DFT results

CdGeAsP (I212121); DFT-r2SCAN; highest polar LO phonon frequency 367 cm^-1
silicon(IV) oxide (Cc); DFT-r2SCAN; frequency of the strongest IR mode 1105 cm^-1; integrated IR intensity (strongest peak) 460 km/mol; total intensity of the IR-active modes 2491 km/mol; highest polar LO phonon frequency 1277 cm^-1